DFT results

With r2SCAN+rVV10, we obtain for BiSnZnCdSbTe [No. 156] an incompressibility of 43 GPa.
Calculations on W2OsCrNa4O12 [No. 2] with r2SCAN+U yield a largest local moment of 2.31 μ_B, a magnetic polarization J of 0.00 T and an energy of the lowest non-ferromagnetic order relative to the ferromagnetic state of -94 meV per magnetic atom.